Simulation summary

r2SCAN gives chlorine interfacial diffusion at the coincidence-lattice interface of Cu(111) against Si₃N₄(0001) in its β phase (matched at 9:1 surface cells, rotated by 0°, Si3N4 strained by -0.3% and -0.3%) (remark: this method missed its lab check; an idealized interface) a segregation energy from the energetically most favorable site in bulk copper (negative if exothermic) of -1.77 eV.
HSE06-D3(BJ)//r²SCAN+rVV10 predicts that the etch step (*O)2SiF2 + ClF3(g) → (*O)SiF3 + *OClF2 (ClF3 breaking the Si-O back bond; once the site has reacted with 1 HF) on low-cristobalite SiO₂(101) surface with 4.9 F per 100 Å² (1.63 nm² cell) has a calculated thin-slab energy gap with the products still on the surface, taking surface states into account of 5.31 eV.
ωB97M-V with measured sublimation enthalpies and rev-vdW-DF2's formation energy of the solid gives the reaction 5 TiCpCl3(g) + 27/2 Si2Cl6(g) + 5/2 H2(g) → Ti5Si3(s) + 24 SiCl4(g) + 5 CpH(g) (remark: this method missed its lab check) a ΔH_rxn(298 K) of -0.79 eV.
RPBE predicts that a Ge dangling bond (backed by two Si and one Ge) near the interface of SiO2 on relaxed Si0.5Ge0.5(001) (1.4 Å into the Si0.5Ge0.5 from interface 1, total charge 0, reaction: Ge• + HF → Ge-F + H) (remark: one path at one site in one model; the released atom ends up bonded, not free; not checked against measurements) has a barrier for the forward reaction of 1.53 eV, a barrier height for the reverse reaction of 0.93 eV and an energy change of the reaction (products minus reactants) of 0.61 eV.
r2SCAN predicts that vacancy-mediated migration of Zn in cobalt disilicide (Fm-3m) (on Si's site, paired with a vacancy of Si) (remark: a structure wasn't relaxed in its final electronic state) has a Bader charge on Zn at the saddle point of 0.32 e, a transition-state zinc magnetic moment of 0 Bohr magnetons, a V_rel (saddle point) of 0.8 Å3, a closest Zn-Co contact in the saddle-point configuration of 2.45 Å and a closest Zn-Si contact in the saddle-point configuration of 2.52 Å.
HSE06 (relaxed in HSE06) predicts that interstitial O in amorphous In-Ga-Zn-O with an In:Ga:Zn atomic ratio of 1:2:1 (at a site where it rests at charge 0 as a peroxide ion, with O bonded to Ga at 1.91 Å, Zn at 1.94 Å, and O bonded to Ga at 1.87 Å) (remark: a learned potential made the glass; not checked against measurements, and a related check on crystals missed; one site in one model; includes a lasting rearrangement of the glass) has an effective electron–electron correlation energy U of -0.44 eV.
CCSD(T)//ωB97X-D3(BJ) predicts that the gas-phase protolysis MoCl5 + CH3CH2OH → Mo(CH3CH2O)Cl4 + HCl (remark: the same calculation in ωB97M-V missed its lab check on transition metals' reaction enthalpies) has a H(products) − H(reactants) at 298 K of -54.7 kJ/mol.
PBEsol ΔSCF on HSE06 geometries predicts that an O atom (bonded to 1 Si at 1.63 Å and 2 Ga at 1.93 to 2.06 Å; 1.8 Å from the defect's centre; 0.6 Å into the amorphous SiO2 from the interface at the metal face (0001) of Al0.25Ga0.75N) at a Ga dangling bond (backed by three N) with added F (charge 0; at the interface at the metal face (0001) of Al0.25Ga0.75N) in a stack of SiO₂/Al₀.₂₅Ga₀.₇₅N system (polar Al₀.₂₅Ga₀.₇₅N orientations) (remark: atoms' shifts narrowly missed their lab check; one small model of the interface; the passivant doesn't stay bonded at the defect; the defect has rebonded away from its first site) has an O 1s core-level shift with respect to the mean binding energy in the interior of a-SiO₂ without the defect of -0.74 eV, an O 1s ΔBE (initial-state part, ref. mean BE inside a-SiO₂ without the defect) of 0.39 eV and an O 1s CLS, screening part (ref. mean line inside defect-free a-SiO₂) of -1.13 eV.
PBEsol (partly with r²SCAN force constants) + T-matrix and Boltzmann transport predicts that an In-on-Zn substitution (In_Zn) in zinc monoselenide (charge +1, no free-carrier scattering, 1e20 defects/cm³) (remark: the same calculation in r2SCAN missed its lab check on dopants that give free carriers) has an average inverse relaxation time for phonon-defect scattering at 0.5 THz (mass term only) of 0.012 ns⁻¹, an average inverse relaxation time for phonon-defect scattering at 1 THz (mass term only) of 0.38 ns⁻¹, an average inverse relaxation time for phonon-defect scattering at 1.5 THz (mass term only) of 8.7 ns⁻¹, an average inverse relaxation time for phonon-defect scattering at 2 THz (mass term only) of 14 ns⁻¹ and an average inverse relaxation time for phonon-defect scattering at 3 THz (mass term only) of 5.0 ns⁻¹.
optB86b-vdW gives an antiparallel bilayer of GaSe-type InS on SnSe₂ in AbC BaaB stacking (sites lettered from the bottom, anions in capitals, strained to a common lattice) (remark: not checked against measurements; sensitive to the choice of valence shells) an energy relative to AbC AccA stacking of 3.52 meV per unit cell and an interlayer distance between facing atomic planes of 2.996 Å.
rev-vdW-DF2//r²SCAN+rVV10 predicts that the etch step CF4(g) → CF3 (on 1 O) + F (on 1 W) (CF4 breaking its C-F bond) on bare monoclinic WO3(001) (1.08 nm² cell) (remark: not checked against measurements; a lower path may exist) has a barrier height measured from the adsorbed state of 2.49 eV, a transition-state energy relative to the separated reactants of 2.24 eV, a reverse barrier from an intermediate of 2.59 eV and an effective barrier, defined as the largest rise from any state to a later state of 2.49 eV.
DD-r²SCAN predicts that a vanadium-on-Al substitution in rhombohedral perovskite lanthanum aluminium oxide (net spin 0 μB at charge +2 and 1 μB at charge +1) has a ΔQ (+2/+1) of 1.60 amu^½ Å and a max. atomic displacement, +2/+1 of 0.09 Å.